DFT results

gas-phase protolysis Ti(N(CH3)2)3Cp + HCOOH → Ti(N(CH3)2)2(HCOO)Cp + HN(CH3)2 by ωB97X-D3(BJ) => ΔSTS (298 K, 1 bar, singlet, step 1 of 2, vs. separated reactants) -191.8 J/(mol K), ZPE correction to the TS enthalpy relative to the isolated reactants (singlet surface, step 1 of 2) -1.1 kJ/mol
the gas-phase ligand exchange RhCl3 + Al(N(CH3)2)3 → Rh(N(CH3)2)Cl2 + Al(N(CH3)2)2Cl by ωB97X-D3(BJ) (remark: a ground state's spin is unsure; spin-contaminated) => ΔSTS (298 K, 1 bar, singlet, step 2 of 2, vs. separated reactants) -191.4 J/(mol K), ZPE correction to the TS enthalpy relative to the isolated reactants (singlet surface, step 2 of 2) 3.3 kJ/mol